Computed values

silicon carbide (SiC) (P6_3mc), interstitial Si at the C core of the vacancy-type Frank partial dislocation, 4H polytype, b = 1/4[0001], u = ⟨11-20⟩, stacking-fault plane (0001), lowest-energy core model found, linear defect density 1 per 12.3 Å
functional: HSE06 on r2SCAN geometries
remark: the same calculation in r2SCAN missed its lab check in Si; may include the metastable core's own relaxation
dislocation binding energy for a Fermi level 0.74 eV above the valence band maximum, positive if attractive: 6.60 eV
dislocation binding energy for a Fermi level 2.27 eV above the valence band maximum, positive if attractive: 8.24 eV